Simulation summary

trigonal TaSn (space group #164) was studied in r²SCAN, where its cell volume per atom equals 26.6 Å3/atom.
cubic Fe3Al (space group #223) was studied in revTPSS, where its cell volume per atom equals 11.7 Å3/atom.
monoclinic Sc2MoO6 (space group #14) was studied in r²SCAN, where its cell volume per atom equals 11.8 Å3/atom.
orthorhombic BaY3InSi2 (space group #59) was studied in GGA-PBEsol, where its cell volume per atom equals 27.3 Å3/atom.
Within r²SCAN, orthorhombic SrBi2SiO6 (space group #36) is found to have a cell volume per atom of 15.1 Å3/atom.
monoclinic FeSbTe (space group #14) was studied in r²SCAN, where its cell volume per atom equals 20.5 Å3/atom.
Within r2SCAN+rVV10, triclinic BiSeO2 (space group #1) is found to have a cell volume per atom of 18.1 Å3/atom.
Within r²SCAN, orthorhombic ordered Sc0.5Ga0.5N (space group #31) is found to have a cell volume per atom of 11.5 Å3/atom.
cubic Ni9Rh4In3 (space group #215) was studied in r²SCAN, where its cell volume per atom equals 13.2 Å3/atom.
Mn2Sn2O5 (space group P21/c) was studied in r2SCAN+U+rVV10, where its cell volume per atom equals 13.6 Å3/atom.
Within r2SCAN+rVV10, monoclinic Hf2CO2 (space group #11) is found to have a cell volume per atom of 11.2 Å3/atom.
V3Mn4Ga (space group Im-3m) was studied in BEEF-vdW, where its cell volume per atom equals 12.2 Å3/atom.